DFT results

compound  symmetry  functional  result
Zn₃In₂  R3̄m  PBE  electronic density of states near the Fermi level (within about 0.2 eV) 0.282 states/eV per atom
HfWN  P3m1  PBE  formation energy from the elements -0.67 eV/atom